Simulation summary

DFT (r2SCAN) run on TiCoNi2Al2 (Amm2), at 8 GPa finished: electronic DOS in a window of about ±0.2 eV centered on the Fermi energy = 0.590 states/eV per atom
optB88-vdW run on HfTi4N5 (Immm, #71) finished: electronic DOS in a window of about ±0.2 eV centered on the Fermi energy = 0.427 states/eV per atom
DFT (PBEsol) run on MoGeSi (I4mm), +3% uniaxial strain along [110] (remark: doubtful) finished: electronic DOS in a window of about ±0.2 eV centered on the Fermi energy = 0.130 states/eV per atom
WC run on B2 ruthenium aluminide (Pm-3m, #221) finished: electronic DOS in a window of about ±0.2 eV centered on the Fermi energy = 0.784 states/eV per atom, ⟨vF⟩ = 5.619 10⁵ m/s
DFT (PBE) run on MgCuPCl (Pmm2, #25), -1.5% axial strain in the [100] direction finished: electronic DOS in a window of about ±0.2 eV centered on the Fermi energy = 0.242 states/eV per atom, ⟨vF⟩ = 4.778 10⁵ m/s, total energy per atom referenced to zero strain = 0.933 meV/atom, tension-positive uniaxial stress = -0.771 GPa
DFT (r2SCAN) run on TaMoSe4 (P-6m2, #187), biaxial ε∥ = +1%, (0001) plane finished: electronic DOS in a window of about ±0.2 eV centered on the Fermi energy = 0.405 states/eV per atom
DFT (LDA) run on NbS2 (niobium disulfide), 2D sheet finished: electronic DOS in a window of about ±0.2 eV centered on the Fermi energy = 0.831 states/eV per atom, in-plane ⟨Y2D⟩ = 95.18 N/m
DFT (PBEsol) run on TaPtSi4 (Amm2, #38) finished: electronic DOS in a window of about ±0.2 eV centered on the Fermi energy = 0.446 states/eV per atom
DFT (r2SCAN) run on Sn2Ge5C (P3m1, #156) finished: electronic DOS in a window of about ±0.2 eV centered on the Fermi energy = 0.076 states/eV per atom
rev-vdW-DF2 run on TaPtSe4 (P2/m, #10) finished: electronic DOS in a window of about ±0.2 eV centered on the Fermi energy = 0.547 states/eV per atom
LAK run on HfTi3Si2Ge2 (Pm, #6) finished: electronic DOS in a window of about ±0.2 eV centered on the Fermi energy = 0.264 states/eV per atom
WC run on MoVS4, 2D sheet finished: electronic DOS in a window of about ±0.2 eV centered on the Fermi energy = 0.529 states/eV per atom
DFT (r2SCAN) run on Mo3Cr3Ga2 (R32) finished: electronic DOS in a window of about ±0.2 eV centered on the Fermi energy = 0.608 states/eV per atom
DFT (r2SCAN) run on VWCr2N2 (P4mm, #99), at the lattice parameters of NbWCr2N2 (remark: doubtful) finished: electronic DOS in a window of about ±0.2 eV centered on the Fermi energy = 0.479 states/eV per atom
DFT (LDA) run on GaVS2Se2 (Pm, #6), strained +2.4% in shear between [001] and [010] finished: electronic DOS in a window of about ±0.2 eV centered on the Fermi energy = 0.515 states/eV per atom
DFT (PBEsol) run on L10 NiZn (P4/mmm), +3% biaxial strain in the (001) plane, other dimensions held finished: electronic DOS in a window of about ±0.2 eV centered on the Fermi energy = 0.393 states/eV per atom, ⟨vF⟩ = 5.951 10⁵ m/s, total energy per atom referenced to zero strain = 21.60 meV/atom, average in-plane normal stress (+ tensile, − compressive) = 9.875 GPa
vdW-DF2 run on Nb2RuCu (P4/mmm) finished: electronic DOS in a window of about ±0.2 eV centered on the Fermi energy = 0.915 states/eV per atom, ⟨vF⟩ = 2.883 10⁵ m/s
DFT (r2SCAN) run on Pb4C3Ge (P-4m2, #115), biaxial ε∥ = -2%, (001) plane finished: electronic DOS in a window of about ±0.2 eV centered on the Fermi energy = 0.154 states/eV per atom, average in-plane normal stress (+ tensile, − compressive) = -2.175 GPa
DFT (PBE) run on Tl3Mg (P6_3/mmc, #194), -1.5% axial strain in the [11-20] direction (remark: doubtful) finished: electronic DOS in a window of about ±0.2 eV centered on the Fermi energy = 0.488 states/eV per atom
DFT (PBEsol) run on Ru2Ge (P6_3/mmc, #194), at 4.5 gigapascals finished: electronic DOS in a window of about ±0.2 eV centered on the Fermi energy = 1.353 states/eV per atom, spin polarisation of the electronic states near the Fermi level = -31.27 %, highest spin magnetic moment among all atomic sites = 0.569 μ_B
DFT (PBEsol) run on MoPdGe (P4/nmm, #129) finished: electronic DOS in a window of about ±0.2 eV centered on the Fermi energy = 0.638 states/eV per atom
DFT (PBE) run on Ag3Zn3InSn (Pm) finished: electronic DOS in a window of about ±0.2 eV centered on the Fermi energy = 0.336 states/eV per atom
PW91 run on Sr2In2AlPb (P3m1, #156) finished: electronic DOS in a window of about ±0.2 eV centered on the Fermi energy = 0.551 states/eV per atom
AM05 run on PbGa4 (P4/nbm, #125) finished: electronic DOS in a window of about ±0.2 eV centered on the Fermi energy = 0.453 states/eV per atom
DFT (PBE) run on NbSiC2 (P3m1, #156) finished: electronic DOS in a window of about ±0.2 eV centered on the Fermi energy = 0.237 states/eV per atom, VRH shear modulus G = 75.57 GPa, modulus of elasticity (Hill average) = 200.7 GPa, stiffness matrix element C11 = 339.1 GPa, stiffness matrix element C12 = 100.0 GPa, stiffness matrix element C13 = 124.8 GPa
DFT (PBE) run on Cr2PAs (P-6m2, #187) finished: electronic DOS in a window of about ±0.2 eV centered on the Fermi energy = 0.650 states/eV per atom, spin polarisation of the electronic states near the Fermi level = 24.40 %, highest spin magnetic moment among all atomic sites = 2.252 μ_B
DFT (PBE) run on Sn4S5Te2Se, 2D sheet finished: electronic DOS in a window of about ±0.2 eV centered on the Fermi energy = 0.162 states/eV per atom
DFT (PBEsol) run on W2CuAl5 (P4/mmm, #123), [100] axis strained by +1.6%, remaining dimensions unchanged finished: electronic DOS in a window of about ±0.2 eV centered on the Fermi energy = 0.125 states/eV per atom, total energy per atom referenced to zero strain = 2.897 meV/atom, tension-positive uniaxial stress = 4.089 GPa
DFT (r2SCAN) run on Hf3SiO4 (Imm2, #44) finished: electronic DOS in a window of about ±0.2 eV centered on the Fermi energy = 0.391 states/eV per atom
PBE+D3(BJ) run on TaWS3Se (P3m1, #156), biaxial ε∥ = -1%, (0001) plane finished: electronic DOS in a window of about ±0.2 eV centered on the Fermi energy = 0.434 states/eV per atom, total energy per atom referenced to zero strain = 3.474 meV/atom, average in-plane normal stress (+ tensile, − compressive) = -2.800 GPa
DFT (PBE) run on NiCu (R-3m, #166) finished: electronic DOS in a window of about ±0.2 eV centered on the Fermi energy = 1.110 states/eV per atom, ⟨vF⟩ = 2.728 10⁵ m/s, spin polarisation of the electronic states near the Fermi level = -63.24 %, highest spin magnetic moment among all atomic sites = 0.475 μ_B, Drude plasma energy ħω_p averaged over directions = 5.622 eV, ab-plane unscreened plasma frequency = 5.879 eV
rev-vdW-DF2 run on NbPI (P-6m2, #187) finished: electronic DOS in a window of about ±0.2 eV centered on the Fermi energy = 0.922 states/eV per atom